formula, case, method, remark, "Ec (intrinsic, max. path slope, forward) [MV/cm]", "ideal coercive field from the steepest point of the switching energy profile, backward [MV/cm]"
polar orthorhombic HfO2 (space group 29) with a cation-site Ce fraction of 6.25%, "(111)-oriented film at +1% epitaxial strain, biaxial, one Hf30Ce2O64 special quasirandom structure, uniform switching through the Pbcm phase, oxygen ions passing through the cation planes", r²SCAN, the same calculation in r2SCAN+rVV10 missed its lab check; real films switch at far lower fields, 18.0, 18.1